First-principles data

With r²SCAN+rVV10, we obtain for the (100) surface of Ca₂BiCrO₆ (P2₁/c) (remark: about 1.2 eV less on a face of like energy) a semilocal ionisation energy of 4.75 eV and a semilocal electron affinity of 3.85 eV.
Calculations on the (001) surface of ordered Sb₂Se₀.₇₅S₂.₂₅ (P1̄) (atoms: as cut) with r²SCAN+rVV10 yield a semilocal ionisation energy of 5.40 eV and a semilocal electron affinity of 4.11 eV.
Calculations on the (101̄4) surface of ilmenite-type ZnTiO₃ (against: GaAs) with r2SCAN meta-GGA yield a semilocal ionisation energy of 7.55 eV and a semilocal electron affinity of 4.05 eV.
Calculations on the (111) surface of Sm3ErO6 (Ia-3) with r2SCAN meta-GGA (remark: 4f levels left out) yield a semilocal ionisation energy of 6.01 eV and a semilocal electron affinity of 1.91 eV.
Calculations on the (100) surface of NbBO4 (I41/amd) with r²SCAN+rVV10 yield a semilocal ionisation energy of 8.02 eV and a semilocal electron affinity of 4.86 eV.
Calculations on the (101̄) surface of CaAl₂O₄ (P2₁) (atoms: as cut, against: SiC) with r2SCAN meta-GGA yield a semilocal ionisation energy of 5.36 eV and a semilocal electron affinity of 0.37 eV.
Calculations on the (110) surface of ordered Mg₀.₂₅Hg₀.₇₅Te (P4̄3m) with r²SCAN+rVV10 yield a semilocal ionisation energy of 5.31 eV and a semilocal electron affinity of 4.94 eV.
Calculations on the (011̄) surface of Cu₂ZnSnTeSe₃ (P1) with r²SCAN+rVV10 yield a semilocal ionisation energy of 4.91 eV and a semilocal electron affinity of 4.64 eV.
Calculations on the (0001) surface of paraguanajuatite (Bi₂Se₃) with r²SCAN+rVV10 yield a semilocal ionisation energy of 5.73 eV and a semilocal electron affinity of 5.11 eV.
With r²SCAN+rVV10, we obtain for the (100) surface of SrNb₂O₄ (Pbcm) a semilocal ionisation energy of 3.58 eV and a semilocal electron affinity of 2.27 eV.
Calculations on the (100) surface of BaSrZnP₂ (Cmc2₁) (atoms: as cut) with r²SCAN+rVV10 yield a semilocal ionisation energy of 3.75 eV and a semilocal electron affinity of 2.84 eV.
With r²SCAN+rVV10, we obtain for the (100) surface of Ca₂AlNbO₆ (Fm3̄m) (remark: from the mean of two faces 0.7 eV apart; about 1.6 eV more on a face of like energy; the crystal distorts in a learned potential) a semilocal ionisation energy of 5.50 eV and a semilocal electron affinity of 2.00 eV.
With r²SCAN+rVV10, we obtain for the (010) surface of Li₂MgSiSe₄ (Pmn2₁) a semilocal ionisation energy of 5.91 eV and a semilocal electron affinity of 2.90 eV.
With r²SCAN+rVV10, we obtain for the (100) surface of SiSe (Pnma) a semilocal ionisation energy of 4.62 eV and a semilocal electron affinity of 4.20 eV.
Calculations on the (100) surface of InAlO3 (C2/m) (against: SiC) with r2SCAN meta-GGA yield a semilocal ionisation energy of 6.80 eV and a semilocal electron affinity of 3.53 eV.
Calculations on the (001) surface of SrSm₂Mo₄O₁₆ (C2/c) (atoms: as cut) with r2SCAN meta-GGA (remark: 4f levels left out) yield a semilocal ionisation energy of 4.49 eV and a semilocal electron affinity of 0.65 eV.
With r²SCAN+rVV10, we obtain for the (011̄2) surface of ε-In₂S₃ (against: CdTe) a semilocal ionisation energy of 6.44 eV and a semilocal electron affinity of 5.36 eV.
Calculations on the (312) surface of ordered Mg₀.₂Zn₀.₈Te (I4̄) with r²SCAN+rVV10 yield a semilocal ionisation energy of 5.53 eV and a semilocal electron affinity of 3.47 eV.
With r²SCAN+rVV10, we obtain for the (001) surface of Sr₄AlTi₂NbO₁₂ (I4/mmm) (remark: from the mean of two faces 2.4 eV apart) a semilocal ionisation energy of 5.33 eV and a semilocal electron affinity of 2.98 eV.
Calculations on the (100) surface of Bi2Sn2S5 (Pnma) with r²SCAN+rVV10 yield a semilocal ionisation energy of 5.20 eV and a semilocal electron affinity of 4.18 eV.
Calculations on the (100) surface of Al₄CO₄ (Cmc2₁) with r²SCAN+rVV10 yield a semilocal ionisation energy of 6.75 eV and a semilocal electron affinity of 2.49 eV.
Calculations on the (312) surface of CdBe4Te5 (I-4) (against: water) with r²SCAN+rVV10 yield a semilocal ionisation energy of 5.41 eV and a semilocal electron affinity of 3.04 eV.
Calculations on the (110) surface of HgCd2Se2S (Cmc21) (atoms: as cut) with r²SCAN+rVV10 yield a semilocal ionisation energy of 5.44 eV and a semilocal electron affinity of 4.78 eV.
With r²SCAN+rVV10, we obtain for the (010) surface of Y3AlO6 (Cmc21) a semilocal ionisation energy of 7.22 eV and a semilocal electron affinity of 2.16 eV.